transition-state theory on r2SCAN+rVV10 (no better than guessing on published processes) run on clean W(110) vs. a-Si3N4 bearing 4.3 NH2/nm² and 4.3 NH/nm², initial uptake of Mo(C6H6)2 after the inhibitor (dimethylamino)trimethylsilane (100 Pa; a full layer wherever it stays), precursor at 10 Pa (remark: this method missed its lab check on sticking probabilities; first steps on ideal surfaces, not a film's selectivity; one patch of a glass that a learned potential made; the limits are for a further step that takes 1 s or no time; the slab has a lower form; this approach missed its lab check on selectivity; uptake on Si3N4 may be too low; uptake on W(110) is rough) finished: lower limit of log10 of the uptake rate on W(110) over that on Si3N4 (150 °C) = 2.5, lower limit of log10 of the uptake rate on W(110) over that on Si3N4 (250 °C) = 2.1, lower limit of log10 of the uptake rate on W(110) over that on Si3N4 (350 °C) = 1.9, upper limit of log10 of the uptake rate on W(110) over that on Si3N4 (150 °C) = 6.2, upper limit of log10 of the uptake rate on W(110) over that on Si3N4 (250 °C) = 5.0, upper limit of log10 of the uptake rate on W(110) over that on Si3N4 (350 °C) = 4.1